Simulation summary

| Formula | Case | Theory | Remark | Nuclear quadrupole interaction constant C_Q(¹¹⁵In) [MHz] | η<sub>Q</sub> |
|---|---|---|---|---|---|
| amorphous InZnO_x (In/Zn = 5/1) | In atom (bonded to 5 O; 3.45 Å from the defect) at interstitial H (charge +1; as a hydroxyl; nearest metals Zn at 2.4 Å, In at 2.7 Å, In at 2.8 Å, In at 3.0 Å and In at 3.5 Å) | r²SCAN | such values missed their lab check, which had only other elements; a learned potential made the glass | 207 | 0.09 |